{"formula": "normal Si–N bond at the polar-face nitrided SiO₂/4H-SiC interfaces", "case": "0.3 Å into the amorphous SiO2 from interface 1, the Si face, (0001), of 4H-SiC against nitrided SiO2, total charge 0, reaction: among the atoms of Si-N + HCl, a step that breaks Si-C and Cl-H and forms Si-Cl, Si-C and N-H", "xc": "HSE06 hybrid DFT", "remark": "one path at one site in one model; not checked against measurements", "FS energy referenced to the separated reactants, neutral site and gas-phase HCl [eV]": 0.58}